Calculated properties

PBEsol run on HfCa6Se2S6 (Fm-3m, No. 225) finished: harmonic mean of the directional hole effective masses = 0.563 m_0, GH = 34.50 GPa, isotropic Young's modulus in the Voigt–Reuss–Hill (VRH) scheme = 84.81 GPa, C11 = 115.5 GPa, C12 = 20.48 GPa, C44 = 27.79 GPa
PBEsol run on Bi2Sb2S3Se3 (Pmc2_1, No. 26) finished: harmonic mean of the directional hole effective masses = 0.456 m_0
r2SCAN run on CdNa2STe (P3m1, No. 156) finished: harmonic mean of the directional hole effective masses = 0.389 m_0
rSCAN run on C2N2H5Cl (Cmc21) (remark: doubtful) finished: harmonic mean of the directional hole effective masses = 6.822 m_0
SCAN run on AlGeP (P3m1) finished: harmonic mean of the directional hole effective masses = 0.174 m_0
r2SCAN run on BaPb3Se3S (I4/mmm) finished: harmonic mean of the directional hole effective masses = 0.187 m_0
r²SCAN+D3(BJ) run on Bi2Te3SeCl8 (P1) finished: harmonic mean of the directional hole effective masses = 1.488 m_0, mixing energy relative to BiTe2Cl4 and BiSe2Cl4 in the P-1 structure = -7.275 meV/atom
N12 run on Ba4Zn2As2BiSb (Pm, No. 6) (remark: doubtful: the gap is so narrow that the bands may be inverted) finished: harmonic mean of the directional hole effective masses = 0.096 m_0
PBEsol run on Fr2KAlCl6 (Fm-3m) (remark: doubtful) finished: harmonic mean of the directional hole effective masses = 2.359 m_0
PBEsol run on ZnLiRbTeS (C222_1, No. 20) (remark: doubtful: it relaxed to a cell whose proportions differ from the given one's by over 8%) finished: harmonic mean of the directional hole effective masses = 0.661 m_0, mixing energy relative to RbLiZnTe2 and RbLiZnS2 in the I-4m2 structure = 25.03 meV/atom
SG4 run on HgK2Te2 (C2/m, No. 12) finished: harmonic mean of the directional hole effective masses = 1.017 m_0
MVS run on Sn3SiO8 (P-4m2, No. 115) (remark: doubtful) finished: harmonic mean of the directional hole effective masses = 3.001 m_0
HSE06 run on GaAlZnSe4 (Imma, No. 74) finished: harmonic mean of the directional hole effective masses = 0.548 m_0, mixing energy relative to ZnGa2Se4 and ZnAl2Se4 in the Fd-3m structure = 1.17 meV/atom
PBEsol run on Hg2Al3GaSe4Te4 (C2) finished: harmonic mean of the directional hole effective masses = 0.226 m_0, mixing energy relative to HgGa2Se2Te2 and HgAl2Se2Te2 in the C2 structure = 0.037 meV/atom
r2SCAN run on ScRa2SbO6 (Fm-3m, No. 225) (remark: doubtful) finished: harmonic mean of the directional hole effective masses = 1.386 m_0
r²SCAN+D3(BJ) run on ScPoBr (Pmmn, No. 59) (remark: doubtful) finished: harmonic mean of the directional hole effective masses = 0.301 m_0
N12 run on PbZnTe2 (R3m) finished: harmonic mean of the directional hole effective masses = 0.437 m_0
r2SCAN run on SnGe6Se5Te2 (Imm2, No. 44) (remark: doubtful: the gap is so narrow that the bands may be inverted) finished: harmonic mean of the directional hole effective masses = 0.109 m_0
MVS run on LuGaO3 (R-3c) finished: harmonic mean of the directional hole effective masses = 1.435 m_0
r²SCAN+rVV10 run on PdTeO3 (P2_1/m, No. 11) finished: harmonic mean of the directional hole effective masses = 1.546 m_0
r²SCAN+D3(BJ) run on InGa3Se4 (Cm) finished: harmonic mean of the directional hole effective masses = 0.297 m_0
r²SCAN+SOC run on Cs2PbF2Cl2 (I4/mmm) finished: harmonic mean of the directional hole effective masses = 0.685 m_0
HSE12 run on Al2SiGeO6 (P31m, No. 157) finished: harmonic mean of the directional hole effective masses = 0.708 m_0
r²SCAN+D3(BJ) run on InYI6 (C2, No. 5) finished: harmonic mean of the directional hole effective masses = 1.108 m_0
N12 run on Pb5SSe4 (I4/m, No. 87) finished: harmonic mean of the directional hole effective masses = 0.143 m_0
r2SCAN run on BaHAt (P4/nmm, No. 129) finished: harmonic mean of the directional hole effective masses = 0.593 m_0
HSE06 run on Ga2GeTe (I-42d, No. 122) finished: harmonic mean of the directional hole effective masses = 0.117 m_0
PBEsol run on TlCsO2 (R-3m, No. 166) (remark: doubtful) finished: harmonic mean of the directional hole effective masses = 1.371 m_0
r²SCAN+D3(BJ)-ATM run on GaIn5NP4As (R3, No. 146) finished: harmonic mean of the directional hole effective masses = 0.160 m_0, mixing energy relative to In6NP4As and Ga6NP4As in the R3 structure = -16.69 meV/atom
AM05 run on Li2SOH2 (Pmn2_1, No. 31) (remark: doubtful: it relaxed to a cell whose proportions differ from the given one's by over 8%) finished: harmonic mean of the directional hole effective masses = 0.919 m_0, mixing energy relative to LiOH and LiSH in the Ama2 structure = 21.67 meV/atom
r2SCAN run on W3SeO12 (C2) (remark: doubtful) finished: harmonic mean of the directional hole effective masses = 3.886 m_0
LDA run on BSe (boron monoselenide) (P-3m1, No. 164), 2D form, 2-layer slab finished: harmonic mean of the directional hole effective masses = 4.789 m_0